ZrO2, polar orthorhombic phase (Pca21) (in-plane lattice fixed to the polar phase's (111) plane at -3% biaxial strain, most stable orientation of this phase) was studied in DFT-PBEsol (remark: not checked against measurements), where its ΔE relative to the polar Pca2_1 film equals -0.7 meV per formula unit.